scandium platinum arsenide ScPtAs (space group #216) / r²SCAN / enthalpy of formation -1.3 eV/atom